Calculated properties

Si on C's site near the interface of nitrided SiO2 on the polar faces of 4H-SiC, 3.8 Å into the 4H-SiC from interface 1, the Si face, (0001), of 4H-SiC against nitrided SiO2, at a site bonded to 4 Si by HISS (remark: one site in one model; the same calculation in HSE06 missed its lab check) => effective correlation energy U (charge +1) 0.68 eV